Relaxed structures from a DFT study of a C vacancy near the interface of nitrided SiO2 on the polar faces of 4H-SiC

They can include metastable forms and reference structures, such as a clean host or a free molecule. Learned potentials proposed many of the starting structures, and made any amorphous part.

A periodic cell (C165H6N26O124Si244, charge +1, net moment 1 μB), relaxed in HSE06:
565
Lattice="10.6704 11.089 0 -11.524 11.089 0 -0.4669 -0.38 26.8402" pbc="T T T"
O -5.432 16.921 0.089
C -3.521 11.761 0.549
C 7.565 11.822 0.562
C 3.335 7.278 0.729
C 0.231 7.946 0.702
C -9.513 13.124 0.724
C 1.608 13.154 0.731
C 2.872 18.378 0.706
C -0.202 19.041 0.69
C -0.965 2.956 0.807
C -4.749 6.519 0.769
C -1.39 14.037 0.8
C 1.22 5.061 0.879
N -2.706 8.778 0.911
N 8.398 8.852 0.891
N -5.682 9.554 0.893
N 5.403 9.654 0.897
N -0.544 10.972 0.918
N 10.554 10.99 0.914
N -6.521 12.434 0.942
N -4.414 14.608 0.944
C 0.782 16.153 0.876
N -1.838 5.829 1.026
N -8.645 10.242 0.968
N 2.458 10.259 0.969
N 4.578 12.503 0.951
N 6.672 14.713 0.994
N -7.395 15.29 0.962
N 3.765 15.39 1
N -2.328 16.947 1.012
Si -5.727 15.723 1.233
Si -6.062 7.848 1.31
Si -1.038 9.288 1.319
Si -3.981 9.991 1.272
Si 7.112 10.07 1.285
Si -1.79 12.22 1.319
Si 9.31 12.246 1.324
Si -1.436 20.413 1.301
Si 0.766 3.331 1.437
Si 2.947 5.489 1.445
Si -3.041 7.076 1.425
Si 4.985 8.023 1.376
Si 2.005 8.565 1.377
Si -6.954 10.736 1.386
Si 4.122 10.824 1.397
Si -9.942 11.409 1.385
Si 1.149 11.423 1.383
Si -4.834 12.927 1.357
Si 6.258 13.019 1.374
Si -7.796 13.619 1.376
Si 3.328 13.704 1.39
Si 0.339 14.424 1.437
Si -2.76 15.21 1.429
Si 2.517 16.616 1.447
Si -3.382 18.293 1.448
Si 1.58 19.637 1.355
Si -2.317 4.148 1.45
Si -0.153 6.251 1.486
Si 5.417 15.879 1.46
Si -0.586 17.351 1.473
C -5.661 15.968 3.143
C -6.1 7.773 3.219
C 4.989 7.812 3.228
C -0.968 9.244 3.226
C -3.965 10.029 3.197
C 7.132 10.052 3.198
C -1.839 12.227 3.219
C 9.262 12.234 3.223
C -4.813 12.938 3.24
C 1.569 19.586 3.245
C -1.391 20.338 3.211
C 0.749 3.337 3.301
C -2.263 4.096 3.313
C 2.886 5.564 3.298
C -0.114 6.293 3.332
C -3.114 7.06 3.296
C 1.994 8.509 3.256
C -6.954 10.726 3.267
C 4.138 10.759 3.274
C -9.942 11.469 3.267
C 1.152 11.476 3.267
C 6.285 12.961 3.259
C -7.816 13.67 3.262
C 3.283 13.695 3.279
C 0.316 14.429 3.3
C -2.7 15.182 3.286
C 5.429 15.925 3.321
C 2.452 16.66 3.31
C -0.556 17.381 3.318
C -3.561 18.172 3.278
Si -6.095 14.194 3.845
Si 0.305 1.61 3.897
Si 2.455 3.826 3.919
Si -0.547 4.566 3.934
Si -3.539 5.335 3.938
Si 4.588 6.071 3.87
Si 1.593 6.791 3.92
Si -1.405 7.543 3.92
Si -4.395 8.299 3.876
Si 6.697 8.334 3.88
Si -7.384 9.003 3.883
Si 3.692 9.043 3.896
Si 0.717 9.75 3.894
Si -2.26 10.49 3.856
Si 8.847 10.503 3.856
Si -5.248 11.225 3.891
Si 5.849 11.253 3.899
Si -8.232 11.952 3.908
Si 2.853 11.98 3.915
Si -0.13 12.701 3.896
Si -3.119 13.442 3.887
Si 7.983 13.453 3.904
Si 4.998 14.192 3.917
Si 2.022 14.928 3.929
Si -0.982 15.653 3.923
Si -3.979 16.423 3.877
Si 4.156 17.157 3.923
Si 1.163 17.88 3.92
Si -1.819 18.643 3.91
Si 0.304 20.832 3.888
C -6.088 14.205 5.746
C 0.302 1.613 5.783
C 2.449 3.839 5.795
C -0.547 4.574 5.808
C -3.54 5.331 5.813
C 4.589 6.069 5.761
C 1.591 6.797 5.802
C -1.408 7.543 5.801
C -4.402 8.287 5.779
C 6.696 8.297 5.771
C -7.387 9.006 5.784
C 3.709 9.017 5.787
C 0.725 9.744 5.784
C -2.262 10.485 5.758
C 8.838 10.488 5.756
C -5.249 11.232 5.785
C 5.849 11.237 5.791
C -8.231 11.965 5.793
C 2.86 11.973 5.801
C -0.129 12.703 5.782
C -3.113 13.446 5.774
C 7.986 13.447 5.791
C 5.004 14.19 5.8
C 2.017 14.931 5.806
C -0.981 15.664 5.797
C -3.976 16.423 5.764
C 4.151 17.157 5.804
C 1.156 17.884 5.803
C -1.84 18.633 5.788
C 0.301 20.829 5.778
Si 0.738 3.34 6.411
Si -2.263 4.091 6.413
Si 2.882 5.568 6.405
Si -0.127 6.309 6.415
Si -3.118 7.056 6.426
Si -6.102 7.788 6.428
Si 4.995 7.79 6.412
Si 2.004 8.52 6.431
Si -0.982 9.264 6.418
Si -3.969 10.004 6.411
Si 7.131 10.011 6.412
Si -6.955 10.731 6.419
Si 4.141 10.743 6.424
Si -9.94 11.464 6.403
Si 1.151 11.467 6.407
Si -1.836 12.204 6.394
Si 9.265 12.207 6.398
Si -4.82 12.959 6.4
Si 6.281 12.959 6.425
Si -7.791 13.697 6.397
Si 3.299 13.699 6.421
Si 0.305 14.43 6.411
Si -2.698 15.18 6.392
Si -5.672 15.922 6.404
Si 5.425 15.92 6.431
Si 2.447 16.658 6.423
Si -0.557 17.396 6.41
Si -3.55 18.143 6.408
Si 1.581 19.605 6.429
Si -1.406 20.355 6.414
C -1.407 1.108 8.272
C 0.739 3.342 8.288
C -2.269 4.095 8.281
C -5.25 4.827 8.316
C 2.883 5.568 8.282
C -0.132 6.315 8.287
C -3.116 7.05 8.315
C -6.105 7.782 8.315
C 4.992 7.781 8.299
C -9.092 8.514 8.323
C 2.005 8.517 8.322
C -0.979 9.267 8.307
C -3.972 10 8.301
C 7.127 10.001 8.299
C -6.958 10.73 8.311
C 4.139 10.734 8.313
C -9.939 11.457 8.278
C 1.155 11.46 8.281
C -1.837 12.199 8.269
C -4.822 12.96 8.291
C 6.28 12.958 8.309
C -7.785 13.698 8.276
C 3.305 13.7 8.294
C 0.306 14.433 8.289
C -2.702 15.186 8.264
C -5.676 15.916 8.291
C 2.45 16.657 8.297
C -0.563 17.403 8.282
C -3.545 18.137 8.298
C -1.405 20.353 8.302
Si -1.003 2.843 8.864
Si -3.965 3.599 8.939
Si 1.168 5.102 8.884
Si -1.828 5.81 8.934
Si -4.824 6.552 8.95
Si -2.686 8.778 8.942
Si 8.412 8.776 8.934
Si -5.677 9.499 8.949
Si 5.42 9.499 8.942
Si -11.639 10.988 8.934
Si -0.546 10.99 8.935
Si -3.541 11.725 8.927
Si 7.56 11.724 8.934
Si -6.526 12.459 8.933
Si 4.57 12.463 8.942
Si -9.485 13.172 8.88
Si 1.607 13.174 8.888
Si -1.436 13.934 8.859
Si -4.395 14.687 8.925
Si -7.378 15.421 8.938
Si 0.736 16.191 8.89
Si -2.258 16.897 8.926
Si -5.253 17.639 8.934
Si -7.809 7.283 8.961
Si 3.288 7.283 8.952
Si 0.291 8.027 8.953
Si -8.667 10.238 8.956
Si 2.428 10.242 8.956
Si 3.717 15.423 8.954
Si -0.135 19.114 8.951
C -1.011 2.839 10.709
C 1.169 5.113 10.743
C -9.475 13.159 10.739
C 1.618 13.161 10.745
C -1.442 13.93 10.706
C 0.737 16.202 10.748
C -3.958 3.602 10.829
C -1.824 5.805 10.832
C -4.822 6.549 10.842
C -2.683 8.784 10.832
C -5.684 9.486 10.846
C 5.413 9.486 10.839
C -11.633 10.994 10.835
C -0.537 10.997 10.837
C -3.538 11.728 10.822
C 7.561 11.726 10.826
C -6.532 12.457 10.826
C 4.565 12.46 10.832
C -4.388 14.69 10.818
C -7.376 15.421 10.845
C -2.254 16.893 10.825
C -5.25 17.636 10.828
C -3.111 19.871 10.824
C -7.818 7.273 10.865
C 3.28 7.273 10.855
C 0.279 8.022 10.857
C -8.675 10.23 10.864
C 2.422 10.233 10.862
C 3.72 15.423 10.859
C -0.149 19.109 10.856
Si 0.734 3.338 11.135
Si 0.303 14.428 11.139
Si -1.388 1.148 11.43
Si -2.23 4.068 11.435
Si -3.106 7.052 11.437
Si 7.118 10.003 11.447
Si -1.818 12.238 11.431
Si -4.826 12.966 11.434
Si 6.273 12.967 11.438
Si -2.662 15.156 11.433
Si -3.535 18.14 11.428
Si -5.231 4.827 11.482
Si 2.846 5.543 11.486
Si -0.12 6.28 11.487
Si -6.113 7.755 11.498
Si 4.986 7.753 11.487
Si -9.115 8.497 11.489
Si 1.984 8.498 11.482
Si -0.98 9.285 11.475
Si -3.979 10.005 11.451
Si -6.959 10.728 11.46
Si 4.139 10.73 11.457
Si -9.934 11.487 11.5
Si 1.161 11.489 11.501
Si -7.819 13.693 11.456
Si 3.276 13.694 11.461
Si -5.66 15.914 11.471
Si 2.416 16.634 11.495
Si -0.551 17.368 11.488
Si -1.407 20.372 11.471
C 0.735 3.331 12.858
C 0.304 14.421 12.861
C -1.37 1.174 13.325
C -2.193 4.052 13.349
C -3.097 7.063 13.3
C -3.989 10.014 13.334
C 7.108 10.013 13.329
C -6.964 10.712 13.35
C 4.137 10.714 13.345
C -1.8 12.264 13.328
C -4.843 12.977 13.303
C 6.256 12.977 13.304
C -3.529 18.151 13.29
C -5.19 4.835 13.395
C 2.826 5.503 13.423
C -0.128 6.254 13.437
C -6.132 7.724 13.419
C 4.968 7.721 13.406
C -9.136 8.484 13.373
C 1.968 8.485 13.365
C -0.985 9.316 13.382
C -7.837 13.704 13.363
C 3.259 13.705 13.367
C -2.625 15.141 13.351
C -5.621 15.921 13.384
C 2.394 16.593 13.432
C -0.562 17.343 13.44
C -1.416 20.402 13.378
C -9.935 11.507 13.487
C 1.164 11.509 13.486
Si 0.357 1.843 13.882
Si -2.69 2.36 13.916
Si 2.21 3.737 13.875
Si -0.373 4.384 13.888
Si -3.428 5.335 13.922
Si -7.421 8.983 13.933
Si 3.684 8.984 13.919
Si -2.296 10.557 13.939
Si 8.802 10.557 13.931
Si -5.272 11.253 13.939
Si 5.828 11.254 13.938
Si -0.072 12.932 13.884
Si -3.121 13.448 13.922
Si 1.78 14.826 13.88
Si -0.805 15.473 13.892
Si -3.865 16.424 13.914
Si -1.418 7.587 13.957
Si -4.398 8.269 13.966
Si 6.697 8.267 13.959
Si -8.192 11.981 13.999
Si 2.907 11.98 13.998
Si -6.105 14.219 13.986
Si 4.994 14.219 13.987
Si -1.854 18.675 13.956
Si -6.546 5.962 14.06
Si 4.553 5.961 14.055
Si 1.567 6.733 14.079
Si -10.386 9.744 14.067
Si 0.719 9.745 14.063
Si 1.13 17.82 14.088
C 0.733 3.301 15.171
C 0.303 14.388 15.174
H -4.38 8.269 15.446
H 6.708 8.266 15.438
O -3.118 5.457 15.532
O 3.492 8.94 15.54
O -3.586 16.556 15.528
O -2.705 2.19 15.554
O -7.631 8.938 15.555
O -2.549 10.739 15.572
O 8.554 10.738 15.564
O -7.885 12.064 15.621
O 3.216 12.059 15.62
O -3.139 13.276 15.56
O 4.562 5.67 15.696
N -1.58 7.78 15.671
N -5.226 11.503 15.68
N 5.876 11.504 15.681
N -6.15 14.194 15.748
N 4.947 14.192 15.747
O 4.13 16.763 15.7
N -2.04 18.875 15.669
N 0.746 9.427 15.805
N 0.293 20.515 15.813
N 1.638 6.795 15.856
N 1.183 17.881 15.869
Si -3.606 11.84 16.186
Si 7.5 11.843 16.175
H 0.717 3.272 16.259
Si -8.987 8.433 16.289
Si 2.138 8.437 16.276
Si -6.468 12.557 16.285
Si 4.63 12.556 16.284
H 0.286 14.359 16.262
Si -2.09 6.322 16.433
Si -2.549 17.413 16.426
O -0.72 5.447 16.706
Si -0.602 8.778 16.697
Si -6.503 15.581 16.74
Si 4.593 15.579 16.735
O -1.179 16.534 16.674
Si -1.066 19.875 16.7
Si 0.628 6.26 17.183
Si 0.151 17.351 17.185
O -4.952 5.147 17.712
O 0.04 7.683 17.722
O -5.392 16.249 17.728
O -0.431 18.776 17.724
O -2.862 6.762 17.753
O -8.542 8.408 17.819
O 2.592 8.426 17.803
O -1.277 9.712 17.83
O -3.616 11.933 17.767
O 7.516 11.941 17.755
O -7.591 15.011 17.846
O 3.5 15.018 17.839
O -3.287 17.827 17.773
O -1.75 20.799 17.841
O -6.617 12.601 17.902
O 4.475 12.606 17.9
Si -4.19 6.305 18.537
Si -4.64 17.423 18.544
O 1.191 5.662 18.608
O 0.636 16.74 18.634
O -5.123 7.614 18.737
O 5.964 7.66 18.68
Si -7.526 13.661 18.755
Si 3.576 13.674 18.755
O 0.265 0.665 18.867
O -0.154 11.769 18.888
O -9.007 13.057 18.957
O 2.097 13.074 18.988
Si -1.071 10.472 19.236
Si 10.002 10.476 19.242
Si 7.193 11.454 19.245
Si 2.467 8.857 19.336
O -5.07 10.29 19.305
O 6.026 10.327 19.279
Si -3.908 11.426 19.261
Si -8.655 8.833 19.356
O -9.047 10.4 19.375
O 2.061 10.418 19.355
Si -9.803 11.818 19.578
Si 1.303 11.829 19.595
Si -5.575 8.799 19.745
Si 5.533 8.832 19.711
O -2.529 10.797 19.774
O 8.554 10.822 19.808
O -3.593 5.736 19.923
Si 0.731 6.362 20.04
O -7.168 8.744 19.97
O 3.946 8.78 19.965
O -4.097 16.918 19.977
O 1.436 7.842 20.079
O -4.129 12.761 20.142
O 6.968 12.799 20.105
Si 0.212 17.457 20.066
O 0.969 18.915 20.096
O -0.894 6.126 20.155
O -6.918 13.853 20.235
O 4.21 13.884 20.219
O -1.422 17.309 20.295
O -0.367 9.814 20.584
O -0.813 20.916 20.588
Si -2.243 5.435 20.763
O -2.622 14.931 20.83
Si -2.775 16.559 20.84
O -2.134 3.805 20.898
O 6.21 8.453 21.114
O -4.913 8.441 21.166
O -10.076 11.946 21.183
O 1.039 11.923 21.205
Si -3.175 2.633 21.335
Si -3.614 13.745 21.327
O 1.294 5.706 21.424
O 0.802 16.724 21.393
Si -6.399 13.669 21.749
Si 4.722 13.682 21.731
Si -10.863 10.677 21.846
Si 0.236 10.657 21.856
O -4.977 14.434 21.898
O 6.146 14.437 21.897
O 5.039 12.139 22.141
O -2.483 6.059 22.226
O -3.461 10.375 22.159
O -6.099 12.132 22.181
O 7.778 10.134 22.293
O -3.137 16.972 22.367
Si 6.593 9.077 22.529
Si -4.472 9.178 22.512
O 8.15 12.764 22.469
O -2.874 12.886 22.486
O -0.518 0.066 22.82
O -9.809 9.896 22.801
O 1.274 9.879 22.84
O -0.974 11.128 22.794
O -7.505 14.204 22.784
O 3.594 14.179 22.759
Si 1.41 5.793 23.027
Si 8.579 11.31 23.039
Si -2.537 11.386 22.998
Si 0.91 16.837 22.992
O -5.731 9.8 23.303
O 5.357 9.809 23.259
O -3.727 8.112 23.42
Si -3.319 6.568 23.487
O 2.555 6.84 23.517
O 7 7.866 23.468
Si 4.887 11.321 23.525
O 1.447 15.43 23.542
O 1.953 17.975 23.457
O 1.867 4.349 23.556
Si -6.226 11.304 23.566
O -4.642 5.664 23.706
O -0.479 17.18 23.737
Si -3.856 17.53 23.686
O 0.038 6.182 23.783
O -7.782 11.267 23.919
O 3.326 11.304 23.855
Si 2.799 14.726 24.04
Si 3.183 3.592 24.064
Si -9.051 10.321 24.174
Si 2.095 10.327 24.171
O -4.952 16.529 24.358
O -2.898 11.077 24.565
O 8.217 11.09 24.619
O -6.479 7.291 24.674
Si -5.767 5.842 24.838
O -2.385 6.536 24.785
Si -8.072 7.493 24.796
O -5.37 11.961 24.798
O 5.735 11.956 24.773
O 3.811 15.745 24.782
O -2.769 17.799 24.832
O 4.166 4.54 24.929
Si 3.127 7.481 24.875
O -8.524 9.016 24.941
O 2.732 9.032 24.898
O -8.908 13.538 25.044
Si -0.901 6.063 25.098
O 4.707 7.133 25.07
O -10.027 11.162 25.146
O 2.256 13.607 25.079
Si -1.337 17.16 25.101
O -0.066 2.126 25.227
O 1.149 11.194 25.159
O -0.439 13.264 25.225
Si 5.284 5.621 25.297
O -3.215 13.431 25.347
O -2.815 2.383 25.351
O -1.059 4.474 25.454
Si -3.902 11.938 25.511
Si 7.188 11.972 25.516
O -1.576 15.581 25.469
Si 1.4 1.595 25.687
Si 1.034 12.727 25.689
Si -1.351 2.923 25.825
Si -1.764 14.003 25.818
O 2.163 17.774 26.143
O -0.634 18.218 26.148
O -4.968 5.872 26.235
O 2.5 6.758 26.2
O -0.271 7.156 26.156
H 0.792 4.679 26.631
H 0.368 15.775 26.628
